[HSE06 + spin-orbit coupling] MoSBr in F-43m, electrons: Seebeck coefficient at 900 K (doping 1e+18 per cm³) = -686 μV/K, Seebeck coefficient at 900 K (doping 1e+19 per cm³) = -488 μV/K, Seebeck coefficient at 900 K (doping 1e+20 per cm³) = -292 μV/K, Seebeck coefficient at 900 K (doping 1e+21 per cm³) = -110 μV/K
[r²SCAN + spin-orbit coupling] bismuth copper molybdenum oxide BiCuMo2O8 in P1, hole transport (remark: The undoped crystal's own electrons and holes change the coefficient by 10 μV/K or more up to 10¹⁸ per cm³ at 600 K and up to 10²⁰ at 900 K, and the second set's often at heavier doping and lower temperature too. Those values, of which some even have their sign reversed, hang on the gap, and on giving electrons and holes the same relaxation time. r2SCAN usually makes a gap too narrow. HSE06 gives these bands a gap of 1.65 eV; The holes are so heavy that they may hop rather than move in bands, which the calculation assumes): Seebeck coefficient at 900 K (doping 1e+18 per cm³) = -319 μV/K, Seebeck coefficient at 900 K (doping 1e+19 per cm³) = 41 μV/K, Seebeck coefficient at 900 K (doping 1e+20 per cm³) = 380 μV/K, Seebeck coefficient at 900 K (doping 1e+21 per cm³) = 192 μV/K
[HSE06 + spin-orbit coupling] rubidium scandium telluride RbSc5Te8 in C2/m, hole transport: Seebeck coefficient at 900 K (doping 1e+18 per cm³) = 285 μV/K, Seebeck coefficient at 900 K (doping 1e+19 per cm³) = 356 μV/K, Seebeck coefficient at 900 K (doping 1e+20 per cm³) = 187 μV/K, Seebeck coefficient at 900 K (doping 1e+21 per cm³) = 45 μV/K
[r²SCAN + spin-orbit coupling] Zn(NH3)2Se4 in P21, electrons: Seebeck coefficient at 900 K (doping 1e+18 per cm³) = -653 μV/K, Seebeck coefficient at 900 K (doping 1e+19 per cm³) = -463 μV/K, Seebeck coefficient at 900 K (doping 1e+20 per cm³) = -267 μV/K, Seebeck coefficient at 900 K (doping 1e+21 per cm³) = -102 μV/K